PBE0-D3(BJ) run on gaseous NbI finished: μ = 4.11 D, HOMO level = -5.37 eV, computed E_LUMO − E_HOMO = 2.64 eV, zero-point vibrational correction = 1.3 kJ/mol, standard-state entropy at 298 K = 277 J/(mol K), harmonic wavenumber of the strongest infrared band = 223 cm^-1
scalar-relativistic r2SCAN run on isolated neutral Mg–Cu diatomic system, lowest electronic state found, positive when Cu carries the partial positive charge finished: permanent dipole moment (PDM) at R = 0.45 Å = 0.78 D, permanent dipole moment (PDM) at R = 0.5 Å = 1.03 D, permanent dipole moment (PDM) at R = 0.6 Å = 1.58 D, permanent dipole moment (PDM) at R = 0.7 Å = 2.77 D, permanent dipole moment (PDM) at R = 0.8 Å = 0.49 D, permanent dipole moment (PDM) at R = 0.9 Å = -0.38 D
PBE0-D3(BJ) run on gaseous MoF4Cl finished: μ = 0.16 D, HOMO level = -7.96 eV, computed E_LUMO − E_HOMO = 3.33 eV, zero-point vibrational correction = 27.7 kJ/mol, standard-state entropy at 298 K = 368 J/(mol K), harmonic wavenumber of the strongest infrared band = 740 cm^-1
scalar-relativistic r2SCAN run on an isolated pair of neutral Mn and Ge atoms, lowest electronic state found, positive if the Ge end is positive finished: permanent dipole moment (PDM) at R = 0.25 Å = 0.23 D, permanent dipole moment (PDM) at R = 0.3 Å = 0.60 D, permanent dipole moment (PDM) at R = 0.35 Å = 0.14 D, permanent dipole moment (PDM) at R = 0.4 Å = -1.24 D, permanent dipole moment (PDM) at R = 0.45 Å = -1.48 D, permanent dipole moment (PDM) at R = 0.5 Å = -1.47 D